{"compound": "tetragonal ordered CdSi0.25Ge0.75N2", "space_group": "P-4", "method": "HSE06 hybrid DFT", "calculated minimum direct band gap [eV]": 2.514}
{"compound": "Mg5Ni6Al", "space_group": "Immm", "method": "DFT (PBEsol)", "DOS near E_F (about ±0.4 eV) [states/eV per atom]": 0.516}
{"compound": "tetragonal TiNbCu4Al2", "space_group": "P4/mmm", "system": "biaxially strained by +2% in the (001) plane", "method": "r2SCAN meta-GGA", "strain perpendicular to the (001) plane [%]": -2.713}
{"compound": "monoclinic PbTiGeO5", "space_group": "C2/c", "system": "under 8 GPa", "method": "DFT (PBEsol)", "median energy of optical transitions [eV]": 6.006}